Calculated properties

[r2SCAN] wurtzite aluminum nitride in P6₃mc, at a temperature of 300 K: cutoff frequency for 50% of the phonon heat transport = 184 cm-1, cutoff frequency for 90% of the phonon heat transport = 371 cm-1
[r²SCAN+U] BaSr2Fe2O6 in I4/mmm, at 600 K: cutoff frequency for 50% of the phonon heat transport = 70 cm-1, cutoff frequency for 90% of the phonon heat transport = 353 cm-1